DFT results

Formula, Symmetry, System, Theory, Result
GeSbI2, R-3m, -, r²SCAN+rVV10, ρ 5.32 g/cm3; energy relative to the most stable decomposition products 31 meV per atom; E_coh 2.66 eV atom⁻¹
AgInGeS4, I-4, -, r²SCAN+rVV10, volume per atom 24 Å³/atom
KMnCl4, R-3, -, r²SCAN+U, ρ 2.39 g/cm3; energy relative to the most stable decomposition products 32 meV per atom
tetragonal Hg-1212, "P4/mmm, no. 123", -, r²SCAN, volume per atom 16 Å³/atom
CoPdBr5, C2/c, -, r²SCAN+rVV10, ρ 5.32 g/cm3; energy relative to the most stable decomposition products 87 meV per atom; E_coh 2.79 eV atom⁻¹
tetragonal Mo4CoSiB2, "I4/mcm, no. 140", -, r²SCAN, shear modulus of elasticity 116.3 GPa; E-modulus 306 GPa
tetragonal CaHf4O9, "I-4, no. 82", -, r²SCAN, ρ 9.01 g/cm3; E_coh 7.48 eV atom⁻¹
Hg2I3Br, R3m, -, r²SCAN, E_f -0.4 eV atom⁻¹
orthorhombic lithium manganese oxide, "Imma, no. 74", element: Li, r²SCAN+U, average lithium binding energy Eb 3.89 eV atom⁻¹; mean deinsertion voltage from the starting composition to the Li-free host 3.89 V; volume change upon lithium uptake relative to the lithium-free structure 7.3 %; energy above competing phases after complete Li removal 67 meV per atom; average voltage for complete lithium deintercalation 3.89 V
Pb2BrF3, P31m, -, GGA-PBE, volume per atom 21 Å³/atom
monoclinic NiMn(AsO4)F, "C2/c, no. 15", -, r²SCAN+U, ρ 4.49 g/cm3
monoclinic aluminum niobate, "C2/m, no. 12", -, HSE, calculated band gap 5.2 eV